First-principles data

When a copper-for-platinum substitution (CuPt) in Mo6IrPt (#200) (1 of 4 replaced) is calculated with r2SCAN meta-GGA (remark: doubtful: it includes the strain energy of another functional's geometry), the substitution energy is 0.83 eV. We ran PBE+D3(BJ) on a sheet of Sn2GeSe6 (C2/m) (2 layers) and found that its mean distance to the nearest neighbour is 2.648 Å, its height between the outermost atoms is 9.269 Å and its mean spacing of the layers is 5.979 Å. When the In3PAsSb(010) surface (#44) (film thickness 4.4 Å) is calculated with PW91, the calculated band gap is 1.00 eV. We ran HSE06@PBE on an isolated sheet of InTe (#194) (3 monolayers) and found that its ionization potential is 5.12 eV. We ran PET-MAD-S 1.6 (machine-learned potential) on a zinc-for-gallium substitution (ZnGa) in Cu2InGaO4 (#164) (1 of 4 replaced) and found that its substitution energy is 1.14 eV. When a zinc-for-cobalt substitution (ZnCo) in CoAgAl4 (#166) (1 of 4 replaced) is calculated with DFT (PBE), the substitution energy is 0.94 eV. We ran DFT-LDA on the (001) surface of KSbS2 (C2/c) (11.7 Å film) and found that its ionization potential is 4.83 eV. We ran PBEsol+D3 on the (010) surface of In2Al2PAs3 (Cm) (10.2 Å film) and found that its calculated smallest direct gap is 1.130 eV.